Computed values

With transition-state theory on optB88-vdW//r²SCAN+rVV10, we obtain for the reaction O-H* + HfCp(NMe2)3 → O-Hf(C5H5)(NMe2)2* + HNMe2 (HfCp(NMe2)3 = (cyclopentadienyl)tris(dimethylamido)hafnium) at a full inhibitor layer of 1,2,4-triazole (bound by triazole + OH* → C2H2N3* + H2O; 3.4 per nm²), less one molecule per cell, on OH-terminated amorphous SiO₂ (4.1 OH nm⁻²) (at a gas pressure of 10 Pa, in a 1.45 nm² simulation cell) (remark: not checked against measurements; from a constrained structure, not a true saddle; one patch of a glass that a learned potential made; the slab has a lower form; with estimated vibrations) an activation energy of the reaction from the adsorbed state, from the local Arrhenius slope at 250 °C of 0.49 eV, a log k (base 10, k in s⁻¹) for the surface reaction from the adsorbed state at 250 °C of 5.5, a decadic logarithm of the reverse reaction rate constant, k in s⁻¹, at 250 °C of 0.7 and a log10 of the reaction probability per surface collision at 250 °C of -3.3.
With rev-vdW-DF2, we obtain for the reaction MoO2F2* + Al* → MoO2F* + AlF* on Mo(110) (remark: this method puts whole depositions too far uphill) a surface reaction energy ΔE, each adsorbate in its own cell of -0.93 eV.
With hybrid DFT (HSE06), we obtain for (Mg, W)-codoped w-AlN with Mg on 6.25% and W on 2.08% of cation sites (zero stress, one Al₄₄Mg₃WN₄₈ special quasirandom structure (SQS)) (remark: the same calculation in r2SCAN+rVV10 missed its lab check) a kt2 (electromechanical coupling) of 8.6 %.
Calculations on Ru_Sr in cubic SrTiO₃ in Pm-3m (Δμ_i = 0 for all elements, relative to the elemental phases) with rev-vdW-DF2 with HSE06 band edges (remark: not checked against measurements) yield a formation energy with the Fermi level at midgap of 7.16 eV and a most stable charge state with the Fermi level at midgap of 2 e.
With B2GP-PLYP-D3(BJ)//ωB97X-D3(BJ), we obtain for the gas-phase dissociation AlCl(NMe2)2 → AlCl(NMe2) + NMe2 (remark: not checked against measurements) a BDE at 0 K of 3.89 eV.
With detailed balance with unit sticking on rev-vdW-DF2, we obtain for PF3 adsorbed on Ni-terminated δ-Ni2Si(100) (axes b < a < c) (remark: this method missed its lab check on binding energies) a log10 of the thermal desorption rate constant k_des in s⁻¹ at 200 °C of 0.0, a log10 of the thermal desorption rate constant k_des in s⁻¹ at 300 °C of 2.8 and a log10 of the thermal desorption rate constant k_des in s⁻¹ at 400 °C of 4.7.
With ωB97M-V//r²SCAN+rVV10, we obtain for CF3CH2OH adsorbed on hydroxylated α-Al2O3(0001), with 15.3 bridging OH per nm² (coverage 0.73 per nm², intact) (remark: not checked against measurements) an E_slab+ads − E_slab − E_ads,free of -0.86 eV.
Calculations on the reaction TiCpCl3* + AlCl3* → TiCpCl2* + AlCl4* on Al-terminated γ-TiAl(110) with rev-vdW-DF2 (remark: DFT didn't follow the whole path; further bonds break past the saddle) yield a TS Ti···Cl distance (bond cleavage) of 3.17 Å, a chlorine-aluminum distance in the activated complex (bond being formed) of 2.77 Å, a ν‡ (magnitude of the imaginary frequency, fixed slab) of 104 1/cm, a net Bader charge of the adsorbate at the transition state of -2.69 e and a zero-point energy correction to the forward activation energy of 0.00 eV.